crystal & symmetry & theory & ΔH$_f$ [eV/atom] \\
\hline
Cu$_9$Mg$_2$Sm & P6$_3$/mmc & r2SCAN meta-GGA & -0.17 \\